{"formula": "complex between the products SiCl3(CH2CHCH3) and Si(OH)(OSiH3)3 of the gas-phase reaction of SiCl3(CH2CH2CH3) with Si(O)(OSiH3)3", "case": "doublet; second reactant: a molecular model of a non-bridging oxygen, which is an Si-O radical; surface modeled: silica", "xc": "ωB97X-D3(BJ)", "C-H distance (bond that the reaction breaks) [Å]": 5.25, "C-H Mayer bond order (bond that the reaction breaks)": 0.00, "O-H distance (bond that the reaction forms) [Å]": 0.96, "O-H Mayer bond order (bond that the reaction forms)": 0.92}
{"formula": "the gas-phase abstraction Al(CH3)3 + H → Al(CH2)(CH3)2 + H2", "xc": "ωB97X-D3(BJ)", "C-H distance (reacting bond in the first reactant) [Å]": 1.10, "C-H Mayer bond order (reacting bond in the first reactant)": 0.94, "Hirshfeld charge on the Al in the first reactant [e]": 0.59, "Hirshfeld charge on the C at the reaction site in the first reactant [e]": -0.32}
{"formula": "transition state of the gas-phase abstraction Ru(C2H5)Cp(CO)2 + H → Ru(C2H4)Cp(CO)2 + H2", "case": "via the spin-doublet route", "xc": "ωB97X-D3(BJ)", "C-H distance (breaking bond) [Å]": 1.32, "C-H Mayer bond order (breaking bond)": 0.53, "H-H distance (forming bond) [Å]": 0.98, "H-H Mayer bond order (forming bond)": 0.46}
{"formula": "the transition state of the gas-phase abstraction Al(CH3CH(CH3)O)(CH3)2 + CH3 → Al(CH3CH(CH3)O)(CH2)(CH3) + CH4", "case": "doublet path", "xc": "ωB97X-D3(BJ)", "C-H distance (breaking bond) [Å]": 1.30, "C-H Mayer bond order (breaking bond)": 0.56, "C-H distance (forming bond) [Å]": 1.41, "C-H Mayer bond order (forming bond)": 0.48}
{"formula": "the transition state of the gas-phase abstraction Ru(EtCp)(dmpd) + H → Ru(cyclo[C(CHCH3)CHCHCHCH])(dmpd) + H2", "case": "doublet path; dmpd: 2,4-dimethylpentadienyl", "xc": "ωB97X-D3(BJ)", "C-H distance (breaking bond) [Å]": 1.28, "C-H Mayer bond order (breaking bond)": 0.55, "H-H distance (forming bond) [Å]": 1.00, "H-H Mayer bond order (forming bond)": 0.41}
{"formula": "gas-phase abstraction Ni(dmap)2 + OH → Ni(CH3N(CH3)CH2CH(CH2)O)(dmap) + H2O", "case": "dmap: 1-dimethylamino-2-propoxide", "xc": "ωB97X-D3(BJ)", "C-H distance (reacting bond in the first reactant) [Å]": 1.10, "C-H Mayer bond order (reacting bond in the first reactant)": 0.96, "Hirshfeld charge on the Ni in the first reactant [e]": 0.17, "Hirshfeld charge on the C at the reaction site in the first reactant [e]": -0.13}
{"formula": "gas-phase abstraction Ru(CH2CHCHCH2)(PhEt) + Cl → Ru(cyclo[C(CHCH3)CHCHCHCHCH])(CH2CHCHCH2) + HCl", "case": "PhEt: ethylbenzene", "xc": "ωB97X-D3(BJ)", "C-H distance (reacting bond in the first reactant) [Å]": 1.10, "C-H Mayer bond order (reacting bond in the first reactant)": 0.94, "Hirshfeld charge on the Ru in the first reactant [e]": 0.32, "Hirshfeld charge on the C at the reaction site in the first reactant [e]": -0.07}
{"formula": "reactant complex of the gas-phase abstraction Ir(EtCp)(cod) + H → Ir(cyclo[CH2CH2CHCHCH2CHCHCH])(EtCp) + H2", "case": "doublet; cod: 1,5-cyclooctadiene", "xc": "ωB97X-D3(BJ)", "C-H distance (bond that the reaction breaks) [Å]": 1.11, "C-H Mayer bond order (bond that the reaction breaks)": 0.93, "H-H distance (bond that the reaction forms) [Å]": 5.32, "H-H Mayer bond order (bond that the reaction forms)": 0.00}
{"formula": "the transition state of the gas-phase oxidative addition RhCl(PF3) + CH4 → RhH(CH3)Cl(PF3)", "case": "singlet path", "xc": "ωB97X-D3(BJ)", "C-H distance (breaking bond) [Å]": 1.47, "C-H Mayer bond order (breaking bond)": 0.36, "Rh-C distance (forming bond) [Å]": 2.11, "Rh-C Mayer bond order (forming bond)": 0.75, "Rh-H distance (forming bond) [Å]": 1.54, "Rh-H Mayer bond order (forming bond)": 0.67}
{"formula": "intermediate of the gas-phase oxidative addition RhCp(CO) + CH4 → RhH(CH3)Cp(CO)", "case": "S = 0, new bonds formed and old bonds not yet broken", "xc": "ωB97X-D3(BJ)", "C-H distance (bond that the reaction breaks) [Å]": 1.14, "C-H Mayer bond order (bond that the reaction breaks)": 0.82, "Rh-C distance (bond that the reaction forms) [Å]": 2.47, "Rh-C Mayer bond order (bond that the reaction forms)": 0.25, "Rh-H distance (bond that the reaction forms) [Å]": 1.87, "Rh-H Mayer bond order (bond that the reaction forms)": 0.20}
{"formula": "formation of Al(CH3CH)(C2H5)2 and CH4 from Al(C2H5)3 and CH3 via gas-phase abstraction", "xc": "ωB97X-D3(BJ)", "C-H distance (reacting bond in the first reactant) [Å]": 1.11, "C-H Mayer bond order (reacting bond in the first reactant)": 0.90, "Hirshfeld charge on the Al in the first reactant [e]": 0.57, "Hirshfeld charge on the C at the reaction site in the first reactant [e]": -0.26}
{"formula": "gas-phase Ga(C2H5)3 + OH → Ga(C2H4)(C2H5)2 + H2O abstraction transition state", "case": "via the spin-doublet route", "xc": "ωB97X-D3(BJ)", "C-H distance (breaking bond) [Å]": 1.36, "C-H Mayer bond order (breaking bond)": 0.56, "O-H distance (forming bond) [Å]": 1.28, "O-H Mayer bond order (forming bond)": 0.39}
{"formula": "the reactant complex of the gas-phase abstraction Pt(CH3)2(cod) + H → Pt(CH2)(CH3)(cod) + H2", "case": "doublet; cod: 1,5-cyclooctadiene", "xc": "ωB97X-D3(BJ)", "C-H distance (bond that the reaction breaks) [Å]": 1.10, "C-H Mayer bond order (bond that the reaction breaks)": 0.95, "H-H distance (bond that the reaction forms) [Å]": 2.64, "H-H Mayer bond order (bond that the reaction forms)": 0.00}
{"formula": "saddle point for the gas-phase Ga(CH3)3 + Cl → Ga(CH2)(CH3)2 + HCl abstraction reaction", "case": "via the spin-doublet route", "xc": "ωB97X-D3(BJ)", "C-H distance (breaking bond) [Å]": 1.50, "C-H Mayer bond order (breaking bond)": 0.34, "Cl-H distance (forming bond) [Å]": 1.46, "Cl-H Mayer bond order (forming bond)": 0.62}
{"formula": "homogeneous gas reaction In(CH3)3 + Cl → In(CH2)(CH3)2 + HCl (abstraction by Cl)", "xc": "ωB97X-D3(BJ)", "C-H distance (reacting bond in the first reactant) [Å]": 1.10, "C-H Mayer bond order (reacting bond in the first reactant)": 0.95, "Hirshfeld charge on the In in the first reactant [e]": 0.60, "Hirshfeld charge on the C at the reaction site in the first reactant [e]": -0.31}
{"formula": "the transition state of the gas-phase abstraction Zn(CH3)2 + OH → Zn(CH2)(CH3) + H2O", "case": "doublet path", "xc": "ωB97X-D3(BJ)", "C-H distance (breaking bond) [Å]": 1.39, "C-H Mayer bond order (breaking bond)": 0.50, "O-H distance (forming bond) [Å]": 1.25, "O-H Mayer bond order (forming bond)": 0.41}
{"formula": "the product complex of the gas-phase reaction Hf(CH3)2Cp2 + Si(O)(OSiH3)3 → Hf(CH2)(CH3)Cp2 + Si(OH)(OSiH3)3", "case": "doublet; second reactant: a molecular model of a non-bridging oxygen, which is an Si-O radical; surface modeled: silica", "xc": "ωB97X-D3(BJ)", "C-H distance (bond that the reaction breaks) [Å]": 2.02, "C-H Mayer bond order (bond that the reaction breaks)": 0.19, "O-H distance (bond that the reaction forms) [Å]": 0.98, "O-H Mayer bond order (bond that the reaction forms)": 0.84}
{"formula": "the gas-phase abstraction Ni(EtCp)2 + H → Ni(cyclo[C(CH2CH2)CHCHCHCH])(EtCp) + H2", "xc": "ωB97X-D3(BJ)", "C-H distance (reacting bond in the first reactant) [Å]": 1.10, "C-H Mayer bond order (reacting bond in the first reactant)": 0.97, "Hirshfeld charge on the Ni in the first reactant [e]": 0.22, "Hirshfeld charge on the C at the reaction site in the first reactant [e]": -0.12}
{"formula": "reactant complex of the gas-phase abstraction Ru(C2H5)Cp(CO)2 + CH3 → Ru(C2H4)Cp(CO)2 + CH4", "case": "doublet state", "xc": "ωB97X-D3(BJ)", "C-H distance (bond that the reaction breaks) [Å]": 1.10, "C-H Mayer bond order (bond that the reaction breaks)": 0.97, "C-H distance (bond that the reaction forms) [Å]": 4.11, "C-H Mayer bond order (bond that the reaction forms)": 0.00}
{"formula": "the gas-phase abstraction Ru(EtCp)(dmpd) + CH3 → Ru(cyclo[C(CHCH3)CHCHCHCH])(dmpd) + CH4", "case": "dmpd: 2,4-dimethylpentadienyl", "xc": "ωB97X-D3(BJ)", "C-H distance (reacting bond in the first reactant) [Å]": 1.10, "C-H Mayer bond order (reacting bond in the first reactant)": 0.94, "Hirshfeld charge on the Ru in the first reactant [e]": 0.34, "Hirshfeld charge on the C at the reaction site in the first reactant [e]": -0.07}
{"formula": "gas-phase reaction Al(CH3CH(CH3)O)(CH3)2 + Si(O)(OSiH3)3 → Al(CH3CH(CH3)O)(CH2)(CH3) + Si(OH)(OSiH3)3", "case": "second reactant: a molecular model of a non-bridging oxygen, which is an Si-O radical; surface modeled: silica", "xc": "ωB97X-D3(BJ)", "C-H distance (reacting bond in the first reactant) [Å]": 1.10, "C-H Mayer bond order (reacting bond in the first reactant)": 0.93, "Hirshfeld charge on the Al in the first reactant [e]": 0.61, "Hirshfeld charge on the C at the reaction site in the first reactant [e]": -0.31}
{"formula": "the transition state of the gas-phase reaction Si(CH3)2(N(CH3)2)2 + Si(O)(OSiH3)3 → Si(CH2)(CH3)(N(CH3)2)2 + Si(OH)(OSiH3)3", "case": "doublet path; second reactant: a molecular model of a non-bridging oxygen, which is an Si-O radical; surface modeled: silica", "xc": "ωB97X-D3(BJ)", "C-H distance (breaking bond) [Å]": 1.15, "C-H Mayer bond order (breaking bond)": 0.79, "O-H distance (forming bond) [Å]": 1.51, "O-H Mayer bond order (forming bond)": 0.17}
{"formula": "gas-phase abstraction Ru(acac)2(CO)2 + H → Ru(CH3C(O)CHC(CH2)O)(acac)(CO)2 + H2", "case": "acac: acetylacetonate", "xc": "ωB97X-D3(BJ)", "C-H distance (reacting bond in the first reactant) [Å]": 1.10, "C-H Mayer bond order (reacting bond in the first reactant)": 0.96, "Hirshfeld charge on the Ru in the first reactant [e]": 0.45, "Hirshfeld charge on the C at the reaction site in the first reactant [e]": -0.11}
{"formula": "gaseous CH3CH2CH3", "xc": "PBE0-D3(BJ)", "C-H distance [Å]": 1.09, "C-C distance [Å]": 1.52}